Computed values

ThGeO4 (I41/a), (001) surface, 14.3 Å film; PBEsol; E_vac − E_CBM: 3.04 eV
InAl5N6 (Cm, No. 8), B_Al (site 4 of 5), 1 in 10; LDA; calculated largest energy gap near the Fermi level: 2.725 eV; calculated HOMO-LUMO gap: 2.725 eV
Bi3Sb3Se4Te5 (P1), S substituting for Se (site 3 of 4), 1 in 8; PBE+D3(BJ); a-axis lattice constant: 4.203 angstrom; cell length b: 10.15 angstrom; c-axis lattice parameter: 11.15 angstrom; mean dopant-site bond length (CN = 6): 3.020 angstrom; change in cell volume per atom: -0.561 %
barium dioxide (Pnma, No. 62); HSE06+D3(BJ); calculated largest energy gap near the Fermi level: 5.148 eV; calculated HOMO-LUMO gap: 5.148 eV
boron nitride, 2D sheet; r2SCAN; calculated bandgap: 5.23 eV
(11-20)-oriented In2Al3P2As3 surface (R3m, No. 160), 8.1 Å film; LDA; E_vac − E_CBM: 4.37 eV
MgZnGe2O6 (R3, No. 146), v_O^0 (4-fold site), 40-atom cell, from the pure elements; PBEsol; defect formation energy: 4.73 eV
AgNO2 (Imm2), sheet, 3 layers; r2SCAN+D3(BJ); nearest-neighbor distance averaged over all atoms: 1.478 angstrom; distance between the outermost atomic planes: 8.870 angstrom; average layer spacing d_avg: 3.325 angstrom
(100)-oriented Mo2Re surface (Fmmm, No. 69), 4.7 Å film; r2SCAN; E_vac − E_F: 4.02 eV
RuNi (R-3m, No. 166); PET-OMat-S (machine-learned potential); V/N: 12.5 Å³ per atom
Mg6CoNi2 (P2); EAM (force field) (remark: doubtful: it relaxed to a cell whose proportions differ from the given one's by over 8%); V/N: 19.2 Å³ per atom
InAl3C3 (P-6m2, No. 187), Sn_In, 1 in 4; vdW-DF-C09 (remark: doubtful: it includes the strain energy of another functional's geometry); ΔE_sub: -0.06 eV
zinc-blende SiGe (F-43m), (110) surface, 17.7 Å film, hydrogen-capped; HSE06@PBE; ionisation energy: 4.73 eV
BiSbTe3, As substituting for Te (next to 2 Bi and 4 Sb) in a sheet, 8.33% As; PBE; distance between the outermost atomic planes: 7.504 angstrom; mean dopant-site bond length (CN = 6): 3.068 angstrom; ΔA_atom/A_atom: -1.371 %
Ge4S2SeTe, Ge_Se^0 in a sheet, 32-atom cell; r2SCAN+rVV10; E_vac − E_F: 4.41 eV
Sc2SeTe2 (R-3m), sheet, 1 layer; PBE+D3(BJ); cleavage energy: 0.49 J/m2